Relaxed structures from a DFT study of Mo on Si's site at the Si core of the 90° Shockley partial in SiC (F-43m)

They can include metastable forms and reference structures, such as a clean host or a free molecule. Learned potentials proposed many of the starting structures, and made any amorphous part.

The defect in the dipole's cell (C288MoSi287, charge +1, net moment 1 μB), relaxed in r2SCAN:
576
Lattice="15.0888 -15.1411 0.0158 16.9147 15.1411 -0.0209 0 0 12.3218" pbc="T T T"
Si 17.452 -12.278 0.013
C 12.055 -10.419 0.011
C 17.394 -10.393 0.009
Si 13.835 -9.78 0.01
C 8.444 -7.888 0.017
C 13.824 -7.885 0.007
Si 15.608 -7.254 0.006
C 15.645 -5.364 0.005
C 20.927 -5.375 0.006
Si 22.701 -4.782 0.022
Si 6.612 -4.701 0.012
Si 17.433 -4.731 0.003
C 22.754 -2.898 0.023
C 27.849 -2.917 0.008
C 6.557 -2.791 0.008
C 17.538 -2.843 0
Si 2.883 -2.195 0.012
Si 14.034 -2.202 0.001
C 2.622 -0.305 0.031
C 14.278 -0.317 0.001
Si 0.81 0.323 0.003
C 16.269 2.211 -0.003
C 27.268 2.155 0.006
Si 18.075 2.843 -0.006
Si 29.043 2.826 -0.006
Si 12.801 2.885 -0.004
C 18.15 4.734 0
C 23.548 4.68 0.029
C 12.852 4.753 0.004
Si 25.351 5.324 0.005
Si 14.622 5.372 0.002
Si 19.948 5.355 0.005
C 9.34 7.246 -0.003
C 14.633 7.251 0.006
C 19.968 7.255 0.003
Si 11.105 7.854 0.019
Si 16.4 7.886 0
Si 21.759 7.886 0.007
C 11.083 9.716 0.047
C 16.366 9.774 -0.004
C 21.74 9.795 -0.003
Si 12.83 10.355 0.006
Si 18.131 10.409 -0.007
C 18.039 12.3 -0.014
Si 14.474 12.906 -0.017
Si 6.018 0.45 0.058
Si 10.826 0.476 0.109
Si 23.543 2.754 0.065
Si 24.525 -2.323 0.171
C 25.058 -0.5 0.607
C 26.593 -0.494 1.317
Mo 8.446 0.424 1.297
C 13.053 -12.938 1.547
C 14.738 -10.407 1.549
C 20.026 -10.35 1.536
Si 16.503 -9.768 1.549
C 11.132 -7.895 1.548
C 16.491 -7.883 1.546
C 21.775 -7.871 1.539
Si 12.931 -7.259 1.548
Si 18.26 -7.244 1.545
C 12.968 -5.357 1.547
C 18.292 -5.365 1.543
C 7.554 -5.305 1.55
Si 9.374 -4.69 1.516
Si 14.774 -4.732 1.545
Si 20.067 -4.748 1.545
C 20.15 -2.865 1.539
C 9.419 -2.753 1.465
C 14.879 -2.839 1.546
Si 11.333 -2.165 1.526
Si 16.696 -2.204 1.538
C 22.171 -0.38 1.489
C 16.929 -0.318 1.523
Si 13.47 0.331 1.544
Si 18.758 0.312 1.497
Si 30.175 0.31 1.512
C 3.256 2.235 1.537
C 13.628 2.217 1.537
C 18.955 2.2 1.527
C 8.418 2.415 1.494
Si 15.415 2.849 1.537
Si 20.792 2.804 1.533
Si 4.965 2.933 1.531
Si 10.198 2.944 1.53
C 15.488 4.735 1.541
C 20.844 4.709 1.543
C 26.244 4.662 1.54
C 10.216 4.795 1.54
Si 6.692 5.419 1.512
Si 11.987 5.382 1.546
Si 17.271 5.368 1.54
C 22.667 7.25 1.55
C 17.29 7.259 1.541
Si 13.748 7.873 1.547
Si 19.072 7.89 1.541
C 13.716 9.749 1.549
C 19.046 9.788 1.536
Si 15.465 10.395 1.537
Si 20.826 10.429 1.536
C 15.376 12.28 1.524
Si 17.114 12.93 1.524
C 16.893 14.821 1.519
Si 14.812 -12.295 1.551
Si 11.132 -9.811 1.553
Si 23.547 -7.286 1.55
Si 7.546 -7.242 1.56
C 23.543 -5.441 1.559
Si 25.294 -4.836 1.625
C 3.838 -2.811 1.555
Si 21.925 -2.27 1.553
Si 26.968 -2.33 1.555
Si 5.623 -2.149 1.568
C 5.318 -0.254 1.612
C 11.691 -0.297 1.562
Si 3.458 0.351 1.566
Si 26.268 2.723 1.552
Si 22.653 5.325 1.568
C 11.988 7.243 1.556
C 25.265 -2.994 1.715
C 24.383 2.106 1.657
Si 23.92 0.232 1.869
C 29.282 -0.338 3.012
Si 21.339 0.27 3.018
Si 27.403 0.263 2.964
C 15.713 -12.926 3.091
Si 17.457 -12.28 3.097
C 12.051 -10.427 3.089
C 17.393 -10.398 3.089
Si 13.833 -9.785 3.088
Si 19.143 -9.747 3.087
C 8.443 -7.891 3.097
C 13.824 -7.89 3.086
C 19.13 -7.88 3.085
Si 15.607 -7.256 3.085
Si 20.893 -7.264 3.082
Si 10.239 -7.245 3.086
C 15.647 -5.366 3.083
C 20.903 -5.41 3.085
C 10.261 -5.317 3.077
Si 22.67 -4.841 3.092
Si 6.654 -4.653 3.097
Si 12.084 -4.712 3.087
Si 17.432 -4.732 3.083
C 22.677 -3.017 3.089
C 27.852 -2.903 3.102
C 12.163 -2.809 3.092
C 17.535 -2.845 3.079
C 6.653 -2.676 3.098
Si 2.873 -2.198 3.09
Si 8.605 -2.16 3.061
Si 14.023 -2.195 3.087
Si 19.326 -2.22 3.076
C 9.141 -0.358 3.064
C 2.626 -0.306 3.092
C 14.273 -0.309 3.096
C 19.544 -0.333 3.055
Si 0.82 0.324 3.074
Si 16.094 0.324 3.077
Si 10.873 0.351 3.095
C 11.007 2.238 3.066
C 16.276 2.211 3.074
C 21.656 2.157 3.096
C 27.244 2.161 3.065
C 5.813 2.367 3.077
Si 18.082 2.841 3.071
Si 29.032 2.815 3.061
Si 12.787 2.857 3.078
Si 7.552 2.996 3.054
C 12.843 4.735 3.084
C 18.155 4.735 3.077
C 23.544 4.679 3.129
C 7.57 4.834 3.059
Si 25.352 5.321 3.087
Si 9.342 5.41 3.077
Si 14.617 5.364 3.082
Si 19.954 5.356 3.082
C 14.629 7.245 3.085
C 9.339 7.259 3.083
C 19.976 7.263 3.08
Si 11.109 7.851 3.102
Si 16.397 7.882 3.081
Si 21.771 7.899 3.086
C 11.093 9.701 3.13
C 16.363 9.77 3.077
C 21.765 9.827 3.077
Si 12.83 10.359 3.095
Si 18.127 10.406 3.074
C 18.033 12.296 3.065
Si 14.468 12.916 3.056
Si 6.016 0.523 3.191
Si 23.531 2.755 3.186
Si 24.359 -2.346 3.268
C 23.845 -0.513 3.732
Si 8.134 0.512 4.312
C 22.304 -0.5 4.404
C 26.736 -0.382 4.549
C 13.038 -12.942 4.623
Si 14.805 -12.301 4.629
C 14.734 -10.411 4.629
C 20.025 -10.354 4.635
Si 11.15 -9.789 4.63
Si 16.5 -9.771 4.629
C 11.143 -7.882 4.624
C 16.488 -7.885 4.626
C 21.774 -7.866 4.626
Si 12.937 -7.254 4.625
Si 23.546 -7.276 4.639
Si 7.543 -7.243 4.639
Si 18.256 -7.247 4.624
C 12.974 -5.356 4.621
C 18.287 -5.371 4.624
C 23.545 -5.424 4.645
C 7.551 -5.311 4.636
Si 20.06 -4.76 4.623
Si 9.37 -4.692 4.635
Si 14.777 -4.731 4.622
C 20.136 -2.888 4.62
C 3.815 -2.828 4.625
C 9.41 -2.775 4.644
C 14.885 -2.841 4.62
Si 21.908 -2.326 4.611
Si 26.963 -2.273 4.632
Si 5.583 -2.15 4.631
Si 16.698 -2.203 4.618
C 16.93 -0.317 4.614
Si 3.427 0.342 4.643
Si 13.443 0.339 4.646
Si 18.738 0.317 4.599
Si 30.154 0.307 4.572
C 3.25 2.233 4.625
C 13.634 2.221 4.619
C 18.943 2.206 4.615
C 8.429 2.329 4.562
Si 15.421 2.848 4.616
Si 20.772 2.819 4.62
Si 26.339 2.803 4.638
Si 4.967 2.922 4.631
Si 10.193 2.911 4.604
C 15.491 4.735 4.621
C 20.837 4.719 4.627
C 26.279 4.707 4.622
C 10.212 4.772 4.61
Si 22.645 5.336 4.649
Si 6.689 5.422 4.607
Si 11.984 5.374 4.627
Si 17.274 5.365 4.619
C 11.987 7.237 4.638
C 17.29 7.256 4.62
C 22.664 7.255 4.631
Si 13.749 7.868 4.627
Si 19.07 7.885 4.62
C 13.719 9.742 4.628
C 19.041 9.781 4.614
Si 15.465 10.396 4.616
Si 20.818 10.419 4.616
C 15.374 12.286 4.603
Si 17.114 12.931 4.603
C 16.892 14.823 4.586
Si 25.303 -4.824 4.684
C 25.28 -2.973 4.74
Si 11.301 -2.163 4.652
C 5.191 -0.275 4.669
C 11.592 -0.273 4.692
C 24.557 2.14 4.742
Si 24.989 0.258 4.955
C 7.804 -0.293 5.982
Si 21.511 0.261 6.048
Si 8.322 -2.158 6.104
C 19.629 -0.335 6.101
C 29.366 -0.341 6.128
Si 27.569 0.261 6.083
C 21.687 2.158 6.137
Si 7.58 2.946 6.114
C 7.574 4.798 6.133
Si 9.342 5.394 6.15
C 18.037 12.299 6.147
Si 14.475 12.906 6.144
C 15.708 -12.927 6.171
Si 17.451 -12.281 6.174
C 12.055 -10.421 6.171
C 17.391 -10.395 6.17
Si 13.835 -9.781 6.171
Si 19.14 -9.732 6.166
C 8.444 -7.888 6.179
C 13.825 -7.886 6.167
C 19.134 -7.862 6.165
Si 10.245 -7.256 6.167
Si 15.607 -7.253 6.167
Si 20.902 -7.242 6.165
C 15.646 -5.363 6.165
C 20.926 -5.373 6.168
C 10.28 -5.347 6.155
Si 22.701 -4.781 6.184
Si 6.602 -4.704 6.174
Si 12.095 -4.724 6.162
Si 17.432 -4.729 6.163
C 22.754 -2.897 6.185
C 27.849 -2.917 6.169
C 6.527 -2.809 6.17
C 12.2 -2.83 6.159
C 17.538 -2.841 6.159
Si 2.879 -2.197 6.174
Si 14.038 -2.199 6.161
Si 19.337 -2.217 6.152
C 2.628 -0.308 6.189
C 14.297 -0.315 6.161
Si 0.815 0.322 6.163
Si 16.094 0.324 6.15
Si 6.042 0.368 6.188
C 16.275 2.212 6.158
C 27.268 2.155 6.167
C 5.868 2.262 6.15
C 11.071 2.349 6.152
Si 18.078 2.844 6.155
Si 23.542 2.754 6.226
Si 29.044 2.825 6.155
Si 12.825 2.902 6.16
C 18.151 4.734 6.161
C 23.548 4.68 6.19
C 12.866 4.766 6.166
Si 25.351 5.324 6.166
Si 14.63 5.38 6.163
Si 19.949 5.354 6.166
C 9.339 7.246 6.159
C 14.637 7.256 6.167
C 19.967 7.253 6.164
Si 11.105 7.855 6.181
Si 16.402 7.888 6.161
Si 21.756 7.883 6.168
C 11.083 9.716 6.208
C 16.366 9.775 6.157
C 21.733 9.787 6.158
Si 12.83 10.356 6.167
Si 18.13 10.408 6.155
Si 24.525 -2.323 6.332
Si 10.925 0.502 6.286
C 25.058 -0.5 6.768
Si 8.824 0.508 7.304
C 26.593 -0.495 7.478
C 9.418 -2.748 7.608
C 22.17 -0.38 7.65
C 8.446 2.319 7.629
C 13.054 -12.938 7.709
Si 14.812 -12.296 7.712
C 14.738 -10.408 7.71
C 20.025 -10.358 7.692
Si 11.133 -9.813 7.713
Si 16.502 -9.768 7.709
C 11.135 -7.9 7.707
C 16.49 -7.883 7.707
C 21.773 -7.873 7.7
Si 12.932 -7.26 7.708
Si 23.545 -7.287 7.711
Si 7.546 -7.239 7.721
Si 18.258 -7.243 7.705
C 12.971 -5.358 7.706
C 18.291 -5.363 7.704
C 23.543 -5.442 7.72
C 7.554 -5.303 7.709
Si 9.374 -4.679 7.668
Si 14.775 -4.731 7.706
Si 20.066 -4.746 7.706
C 20.149 -2.864 7.7
C 3.83 -2.815 7.718
C 14.882 -2.838 7.706
Si 21.925 -2.269 7.714
Si 26.968 -2.33 7.716
Si 11.346 -2.159 7.681
Si 16.698 -2.202 7.699
Si 5.612 -2.149 7.731
C 11.76 -0.302 7.738
C 16.933 -0.316 7.687
Si 3.476 0.347 7.725
Si 13.504 0.328 7.714
Si 18.759 0.313 7.659
Si 30.179 0.31 7.674
C 3.256 2.231 7.695
C 13.644 2.219 7.7
C 18.957 2.201 7.689
Si 26.268 2.723 7.713
Si 20.793 2.805 7.695
Si 4.97 2.916 7.677
Si 15.424 2.851 7.7
Si 10.199 2.951 7.684
C 15.493 4.737 7.703
C 20.844 4.71 7.704
C 26.244 4.661 7.7
C 10.217 4.797 7.699
Si 22.653 5.325 7.729
Si 6.69 5.415 7.669
Si 11.989 5.384 7.705
Si 17.274 5.369 7.702
C 11.989 7.244 7.717
C 17.291 7.26 7.702
C 22.668 7.25 7.711
Si 13.749 7.874 7.708
Si 19.072 7.89 7.702
C 13.717 9.75 7.71
C 19.044 9.787 7.698
Si 15.466 10.395 7.698
Si 20.823 10.427 7.697
C 15.377 12.281 7.686
Si 17.116 12.93 7.686
C 16.901 14.821 7.683
Si 25.293 -4.836 7.787
C 5.325 -0.258 7.775
C 24.383 2.106 7.818
C 25.265 -2.994 7.877
Si 23.92 0.232 8.03
C 9.114 -0.291 9.003
Si 27.403 0.263 9.124
C 17.393 -10.399 9.249
Si 13.833 -9.785 9.249
Si 19.142 -9.747 9.24
C 13.824 -7.89 9.247
C 19.129 -7.879 9.243
Si 15.607 -7.255 9.246
Si 20.892 -7.263 9.24
Si 10.242 -7.248 9.241
C 15.647 -5.366 9.245
C 20.903 -5.409 9.245
C 10.268 -5.325 9.223
Si 12.088 -4.714 9.243
Si 17.432 -4.731 9.244
C 22.677 -3.016 9.25
C 12.173 -2.813 9.249
C 17.535 -2.845 9.241
Si 14.029 -2.194 9.247
Si 19.326 -2.219 9.238
Si 8.613 -2.121 9.174
C 19.544 -0.332 9.218
C 29.283 -0.338 9.173
Si 0.83 0.325 9.238
Si 10.874 0.343 9.236
Si 16.101 0.324 9.246
Si 21.339 0.27 9.18
C 11.009 2.235 9.218
C 16.279 2.212 9.239
C 27.244 2.16 9.226
C 5.812 2.364 9.229
Si 18.083 2.842 9.235
Si 29.033 2.815 9.222
Si 12.786 2.855 9.234
Si 7.565 2.966 9.166
C 12.843 4.734 9.243
C 18.156 4.736 9.24
C 7.574 4.813 9.202
Si 25.352 5.321 9.248
Si 9.34 5.406 9.233
Si 14.617 5.364 9.242
Si 19.955 5.357 9.244
C 14.629 7.244 9.246
C 9.337 7.256 9.243
C 19.978 7.265 9.241
Si 16.397 7.883 9.242
Si 21.773 7.902 9.247
C 16.364 9.771 9.238
C 21.768 9.829 9.237
Si 18.128 10.407 9.236
C 18.035 12.298 9.228
Si 14.469 12.915 9.218
C 15.715 -12.926 9.252
Si 17.459 -12.282 9.254
C 12.052 -10.428 9.251
C 8.444 -7.89 9.257
Si 22.67 -4.841 9.253
Si 6.658 -4.645 9.254
C 27.852 -2.903 9.264
C 6.658 -2.668 9.253
Si 2.877 -2.198 9.253
C 2.646 -0.304 9.261
C 14.289 -0.31 9.271
C 21.656 2.157 9.258
Si 23.531 2.755 9.347
C 23.545 4.679 9.29
Si 11.108 7.849 9.263
C 11.093 9.7 9.291
Si 12.829 10.358 9.256
Si 24.358 -2.347 9.429
Si 6.007 0.517 9.352
C 23.844 -0.513 9.893
Si 8.114 0.523 10.291
C 22.304 -0.5 10.565
C 26.736 -0.382 10.709
Si 30.154 0.308 10.732
C 8.417 2.321 10.701
Si 6.692 5.419 10.75
C 16.893 14.823 10.746
C 13.039 -12.941 10.784
Si 14.806 -12.3 10.79
C 14.734 -10.411 10.791
C 20.024 -10.346 10.789
Si 11.15 -9.788 10.791
Si 16.5 -9.771 10.789
C 11.142 -7.881 10.784
C 16.488 -7.886 10.787
C 21.776 -7.868 10.781
Si 12.937 -7.254 10.786
Si 23.547 -7.277 10.798
Si 7.545 -7.242 10.798
Si 18.256 -7.248 10.784
C 12.974 -5.356 10.782
C 18.287 -5.371 10.785
C 23.545 -5.425 10.806
C 7.557 -5.308 10.793
Si 20.06 -4.761 10.784
Si 25.303 -4.824 10.845
Si 9.382 -4.7 10.77
Si 14.777 -4.731 10.784
C 20.136 -2.889 10.782
C 3.828 -2.821 10.788
C 9.438 -2.787 10.751
C 14.885 -2.842 10.784
Si 21.908 -2.326 10.772
Si 26.962 -2.273 10.793
Si 11.31 -2.172 10.801
Si 16.699 -2.203 10.781
Si 5.603 -2.144 10.794
C 16.933 -0.318 10.782
Si 3.437 0.345 10.82
Si 13.426 0.337 10.807
Si 18.739 0.317 10.764
C 3.253 2.235 10.786
C 13.622 2.218 10.781
C 18.944 2.206 10.778
Si 15.415 2.846 10.778
Si 20.773 2.819 10.782
Si 26.339 2.803 10.799
Si 4.961 2.937 10.771
Si 10.179 2.902 10.75
C 15.487 4.733 10.782
C 20.837 4.72 10.788
C 26.279 4.707 10.783
C 10.208 4.765 10.768
Si 22.646 5.337 10.81
Si 11.979 5.369 10.784
Si 17.272 5.365 10.78
C 11.985 7.234 10.799
C 17.29 7.256 10.781
C 22.665 7.257 10.792
Si 13.747 7.866 10.788
Si 19.072 7.887 10.781
C 13.718 9.74 10.789
C 19.044 9.784 10.776
Si 15.465 10.395 10.777
Si 20.823 10.424 10.775
C 15.375 12.285 10.764
Si 17.114 12.931 10.764
C 25.28 -2.973 10.901
C 5.226 -0.266 10.868
C 11.551 -0.279 10.85
C 24.557 2.14 10.903
Si 24.989 0.258 11.115
C 8.077 -0.392 11.925
Si 8.396 -2.234 12.226
Si 21.512 0.26 12.209
Si 27.568 0.261 12.243
Si 7.571 2.967 12.247
C 15.709 -12.926 12.333
Si 19.142 -9.73 12.325
C 19.136 -7.861 12.325
Si 10.244 -7.254 12.327
Si 20.905 -7.244 12.323
C 10.277 -5.341 12.313
Si 12.094 -4.724 12.323
C 12.195 -2.83 12.322
Si 19.337 -2.218 12.314
C 19.631 -0.336 12.263
C 29.364 -0.341 12.288
Si 16.085 0.323 12.312
C 21.687 2.158 12.299
C 5.853 2.309 12.308
C 11.028 2.318 12.311
C 7.573 4.812 12.285
Si 9.345 5.395 12.308
